Computed values

Crystal & Symmetry & Case & Theory & Remark & Result \\
\hline
gas-phase DEA reaction IrBr$_{4}$ + e⁻ → IrBr$_{3}$ + Br⁻ & - & - & PBE0-D3(BJ)//ωB97X-D3(BJ) & not checked against measurements; a ground state's spin is unsure & thermodynamic threshold energy at 0 K -1.33 eV \\
the aqueous oxidation of the Si-Si bond of SiH2(OH)-SiH2CH3 (a cluster model of carbon-doped silicon) by H2O2 & - & 3 further explicit waters, etchant at 1 mol/L, multistep oxidation & ωB97M-V/SMD//B3LYP-D4 & this method missed its lab check & gas-phase electronic contribution to ΔG‡ at 25 °C -1.1 kJ mol⁻¹; continuum solvation contribution to ΔG‡ at 25 °C 54.7 kJ mol⁻¹; zero-point correction to the Gibbs free energy barrier at 25 °C 3.7 kJ mol⁻¹; thermal enthalpy contribution to ΔG‡ at 25 °C -4.9 kJ mol⁻¹; −TΔS contribution to ΔG‡ at 25 °C 61.6 kJ mol⁻¹ \\
a-Si$_{2}$N$_{2}$O (NH$_{2}$: 1.7 nm⁻², OH: 3.4 nm⁻², NH: 3.4 nm⁻²) & - & reaction Ru(tmm)(CO)3 → RuC7H6O3* (in which the surface's Si-N bond parts; Ru(tmm)(CO)3 = tricarbonyl(trimethylenemethane)ruthenium), supercell area of 1.18 nm² & ωB97M-V//r2SCAN+rVV10 & not checked against measurements; its edge-sharing tetrahedra may be unusually reactive; one patch of a glass that a learned potential made; the slab has a lower form & adsorbed-product state energy with respect to the isolated reactants -0.55 eV \\
polar orthorhombic HfO$_{2}$ & Pca2$_{1}$ & Al–F complex (AlHf–FO), ground-state configuration in each charge state & HSE06 hybrid DFT & its two charges lie on unlike sites or axes; not checked against measurements & Fermi level above E$_{V}$ at which the stable charge state changes between 0 and -2, for a hydrostatic volume change of -1.5% 5.578 eV; Fermi level above E$_{V}$ at which the stable charge state changes between 0 and -2, for a hydrostatic volume change of +1.5% 5.598 eV; CTL (0/-2) referenced to the valence band edge, -2% in-plane biaxial strain on (001) 5.613 eV; CTL (0/-2) referenced to the valence band edge, +2% in-plane biaxial strain on (001) 5.566 eV; (0/-2) charge transition level above the VBM at -1% strain under uniaxial stress along [100] 5.554 eV; (0/-2) charge transition level above the VBM at +1% strain under uniaxial stress along [100] 5.614 eV \\
ordered Hf$_{0.5}$Zr$_{0.5}$O$_{2}$ & Cmmm & N-on-O substitution (NO), Wyckoff site 4g with 1 Hf and 2 Zr neighbors at an average distance of 2.10 Å, under the growth conditions most favorable to the defect, Δμ_N = -1.03 eV and Δμ_O = -4.13 eV relative to the elemental phases & r2SCAN with HSE06 band edges & an unsure finite-size correction; the host itself is unstable; the chemical potentials are unsure; not checked against measurements & ΔE$_{f}$(q = +5) with the Fermi energy at the VBM -4.74 eV \\
Cl in place of an interfacial Ni atom in the NiAl(110)/Ru(0001) coincidence cell & - & on the Ni site 0.6 Å from the interface, 1 solute atom per 0.93 nm², 8:15 surface cell match, 30° rotation, Ru strained by -0.2% and -2.2% & r2SCAN meta-GGA & not checked against measurements; an idealized interface, with no sites tried inside the Ru & energy change on moving the solute from a substitutional site in bulk NiAl to the segregation site -1.08 eV \\
the gas-phase dissociative ionization e⁻ + CF3CHFCHF2 → CF3CHFCHF⁺ + F + 2 e⁻ & - & parent molecule: 1,1,1,2,3,3-hexafluoropropane & PBE0-D3(BJ)//ωB97X-D3(BJ) & - & thermodynamic threshold energy at 0 K 13.83 eV \\
monoclinic P21/c HfO$_{2}$ with 6.25% cation-site Mg doping and 3.12% of O sites vacant for charge compensation & - & Hf$_{30}$Mg$_{2}$O$_{62}$ SQS supercell, one configuration, matched to the polar phase's (111) plane at +2% biaxial strain, own lowest-energy orientation & DFT (PBEsol) & not checked against measurements & smallest pseudocubic lattice constant 4.941 Å; intermediate pseudocubic lattice parameter 5.113 Å; longest pseudocubic lattice parameter 5.274 Å \\
a Si dangling bond (backed by three Si) near the interface of HfO2/SiO2 on Si(001) & - & 0.6 Å into the Si from interface 4, the lower (001) face of Si against SiO2, total charge 0, reaction: Si-H + H2O → Si-OH + H2 & r2SCAN + transition-state theory with a kT/h prefactor & one path at one site in one model; an end point may not be fully relaxed; the products have a lower arrangement; not checked against measurements & zero-point-corrected log10 of the reverse reaction rate in s⁻¹ at 125 °C -8.7; zero-point-corrected log10 of the reverse reaction rate in s⁻¹ at 400 °C 0.4 \\
Si$_{3}$N$_{4}$ with an amorphous structure & - & reaction Si-N + H2 → Si-H + H-N of one molecule with one Si-N bond, TS for attack on Si at one typical site: 1.74 Å bond, Si with 4 N neighbors, leaving N with 3 Si neighbors, angles to the bond 109° and 130° & r2SCAN+rVV10 & a learned potential made the glass; the attacked bond doesn't fully break & partial-Hessian imaginary frequency (remaining host atoms fixed) 1312 cm^-1; distance between the attacked Si and the leaving N 1.86 Å; Si–H distance (attacked atom to the molecule's attacking atom) 1.74 Å; interatomic distance between the reacting molecule's attacking H and the migrating H 1.11 Å; distance of the transferred hydrogen atom from the leaving nitrogen atom 1.22 Å \\
the aqueous half-reaction [VO3Cl]²⁻ + H2O + H⁺ + e⁻ ⇌ [VOCl(OH)3]²⁻ & - & - & r2SCAN-D4/SMD//B3LYP-D4 with 12 explicit outer waters & the method's mean absolute error on like measurements is 0.30 V & standard half-cell reduction potential versus SHE -0.05 V \\
COH adsorbed on Si-terminated hexagonal MoSi2(10-11) & - & - & RPBE//rev-vdW-DF2 & the same calculation in rev-vdW-DF2 missed its lab check & E$_{form}$ (ref. CH$_{4}$(g), H$_{2}$O(g), H$_{2}$(g)) 2.48 eV \\
glassy InGaZnO$_{4}$ & - & O atom (neighbours Ga at 1.89 Å (which has 4 O), Ga at 2.05 Å (5 O), In at 2.32 Å (5 O), In at 2.35 Å (5 O); 2.8 Å from the defect) at an O vacancy (charge 0; the missing O was bonded to 3 In and 1 Zn; nearest metals Zn at 1.6 Å, In at 1.6 Å, In at 2.3 Å, In at 2.5 Å and Ga at 3.6 Å) & r2SCAN with a full core hole & such values missed their lab check; a learned potential made the glass & chemical shift of the O K absorption edge onset vs. the same atom with the defect absent -0.56 eV; defect-induced shift of the same atom's O K-edge absorption centroid -0.10 eV \\
rupture of the Si–N linkage upon H$_{2}$PO$_{4}$⁻ attack on Si(OH)$_{3}$–NH$_{2}$ (a molecular model of silicon nitride) in aqueous media & - & associative pathway, 3 additional explicit waters, etchant concentration 1 mol/L & ωB97M-V/SMD//B3LYP-D4 & this method missed its lab check & Gibbs free energy of association of the separated reactants into the reactant complex at 25 °C 11.6 kJ mol⁻¹; Gibbs energy of activation Δ‡G for TS1 measured from the isolated reactants (formation of the Si-O bond, 25 °C) 22.0 kJ mol⁻¹; ΔG of the adduct intermediate with respect to the separate reactants at 25 °C -35.3 kJ mol⁻¹; Gibbs free energy of TS2 (Si–N bond cleavage) relative to the separated reactants at 25 °C -8.6 kJ mol⁻¹; Gibbs free energy of the product complex relative to the separated reactants at 25 °C -49.7 kJ mol⁻¹ \\
Br-loss channel forming GaF$_{2}$⁻ in DEA to gaseous GaF$_{2}$Br & - & - & B2GP-PLYP-D3(BJ)//ωB97X-D3(BJ) & not checked against measurements & thermodynamic threshold energy at 0 K 0.72 eV \\
an adlayer of SiF on Si-terminated IrSi(011) (axes b < a < c) & - & 1.57 nm² cell & r2SCAN+rVV10//rev-vdW-DF2 & not checked against measurements & E$_{f}$/adsorbate (mean) at 10.2 per nm², gas references HF, SiH$_{4}$ and H$_{2}$ -1.81 eV \\
ScAu2In & Fm-3m & r2SCAN structure & r2SCAN + Boltzmann transport with a constant mean free path & this method missed its lab check; the mean Hall coefficient's sign depends on the scattering that is assumed; the bands' parts of the mean Hall coefficient nearly cancel, so unequal scattering could change even its sign & ordinary R$_{H}$ at 295 K (low-field limit, negative if electron-like) 1.08 ×10⁻¹⁰ m³/C \\
H diffusing outward at the Si-terminated (111) surface of TiSi$_{2}$ in the C54 structure & - & axes a < b < c, the most weakly bound atom of an adsorbed layer of 10.3 H atoms/nm² (7 per cell), with the others left on the surface, from its most stable site 2.15 to 4.3 Å deep to that up to 2.15 Å deep & rev-vdW-DF2 & not checked against measurements; the clean surface is partly reconstructed; the shallow and deep sites lie at nearly one depth; the layer reconstructs the surface, and other reconstructions may be lower & zero-point-exclusive overall barrier height 0.10 eV; zero-point energy correction to the barrier -0.02 eV; pre-exponential factor at 300 °C 9.8e+12 s⁻¹ \\
a free-standing (110) film of 10 cation layers cut from rock salt (Fm-3m) MgO & - & at +2% biaxial strain, bare & one-shot HSE06 on r2SCAN+rVV10 orbitals and geometries & not checked against measurements; the k-mesh can miss a band edge & average bulk-based EA of the two surfaces 0.36 eV \\
isolated neutral Cu–Sb atom pair & - & lowest state found, E(AB) − E(A) − E(B) & scalar-relativistic LDA & not checked against measurements & two-body interaction energy at 2.2 Å separation -2.771 eV \\
Pt$_{2}$Si & I4/mmm & Pt_Si–V_Si defect complex & RPBE + transition-state theory with r2SCAN vibrations & the same calculation in r2SCAN missed its lab check on diffusion in compounds; a lower path may exist & log10 D$_{d}$ ∥ c (defect diffusivity in cm²/s, T = 300 °C) -21.0 \\
amorphous Ta$_{2}$O$_{5}$ surface with an OH density of 4.7 nm⁻² & - & reaction [C5H7O2]* + Ru(tmm)(CO)3 → [C5H7O2]Ru(tmm)(CO)2* + CO (Ru(tmm)(CO)3 = tricarbonyl(trimethylenemethane)ruthenium) at a full inhibitor layer of acetylacetone (enol) (bound by Hacac + OH* → C5H7O2* + H2O; 3.1 per nm²), less one molecule per cell,, supercell area of 1.27 nm² & HSE06-D3(BJ)//r2SCAN+rVV10 & not checked against measurements; one patch of a glass that a learned potential made; the slab has a lower form & energy of the transition state with respect to the separated reactants 0.92 eV; activation energy from the adsorbed state 1.87 eV; adsorbed-product state energy with respect to the isolated reactants 0.41 eV; reaction energy to the fully separated products, referenced to the separated reactants 0.63 eV \\
Sc,F-codoped polar orthorhombic ZrO$_{2}$ (Pca2₁) with Sc on 3.12% of cation sites and F on 1.56% of anion sites & - & mechanically free, single SQS configuration Zr$_{31}$ScO$_{63}$F, uniform polarization flip, spacer layers turn polar and polar layers turn into spacers & r2SCAN+rVV10 & not checked against measurements; another path to the same state is lower & polarization switching barrier 111.5 meV per formula unit \\
bare Co(0001) & - & surface Co atom (bonded to 9 Co, and to B of the adsorbate; level with the adsorbate-free surface's top heavy atom; one of 3 alike) beside reacted BCl3 (split into BCl (on Co) and 2 × Cl (on Co)), coverage 1.19 per nm² & r2SCAN on r2SCAN+rVV10 geometries & other products may be lower & ground-state Bader charge of Co 0.01 e; net Bader charge of the core-ionized cobalt atom, core-hole charge included -0.10 e; local spin magnetic moment on Co in the ground state 1.67 μ_B; Co local magnetic moment (spin part, with core hole) 0.34 μ_B \\